Computed values

tetragonal Ge$_2$CO$_2$ in I$\bar{4}$m2, #119, (001) plane strained biaxially by +1% by PBE+D3(BJ) -> a 3.162 Å, c 12.21 Å, mass per unit volume 5.148 g/cm3, average nearest-neighbor distance ⟨d$_{NN}$⟩ 1.852 Å, minimum first-shell distance around Ge 1.829 Å, longest Ge–X distance (X = first-shell neighbor) 1.948 Å
Zn5S3Se2 in Cm by PBEsol -> a 12.82 Å, lattice parameter b 3.865 Å, c 9.467 Å, mass per unit volume 4.728 g/cm3, average nearest-neighbor distance ⟨d$_{NN}$⟩ 2.341 Å, lattice angle β of the conventional cell 119.5 °
trigonal Co$_3$Cu$_2$ in P3m1, #156, (0001) plane strained biaxially by +2% by PBE -> a 2.555 Å, c 20.54 Å, mass per unit volume 8.691 g/cm3, average nearest-neighbor distance ⟨d$_{NN}$⟩ 2.495 Å, minimum first-shell distance around Cu 2.555 Å, longest Cu–X distance (X = first-shell neighbor) 2.580 Å
tetragonal Pb$_3$Mn$_2$O$_7$ in I4/mmm, #139 by PBE+U -> a 3.907 Å, c 20.69 Å